MgSnCoF6 (space group P312), (11-20) surface, 10.6 Å film
functional: WC
largest local spin magnetic moment μ_spin: 2.597 Bohr magnetons

Al10PbGa14N25 (space group #1)
functional: r2SCAN
largest local spin magnetic moment μ_spin: 0.192 Bohr magnetons

β-PbO2 (space group P42/mnm), Rh substituting for Pb, 1 in 8
functional: MS0
largest local spin magnetic moment μ_spin: 0.689 Bohr magnetons

FeRbO6I (space group #149), (11-20)-oriented surface, 7.5 Å film
functional: vdW-DF-cx
largest local spin magnetic moment μ_spin: 3.942 Bohr magnetons

EuPdGe3 (space group I4mm)
functional: PBEsol
largest local spin magnetic moment μ_spin: 6.755 Bohr magnetons

uranium oxyselenide (UOSe) (space group #129)
functional: PBEsol+SOC
largest local spin magnetic moment μ_spin: 1.561 Bohr magnetons
largest single-atom μ_orb (magnitude): 2.097 Bohr magnetons
lab value: ordered moment 2.2 μB (for U, 4.2 K)

VZnSc2O6 (space group #1)
functional: PBEsol
largest local spin magnetic moment μ_spin: 0.756 Bohr magnetons

Mg2PN3 (space group #36), Nb substituting for Mg, 1 in 12
functional: r2SCAN
remark: doubtful: two programs disagree under PBEsol
largest local spin magnetic moment μ_spin: 1.426 Bohr magnetons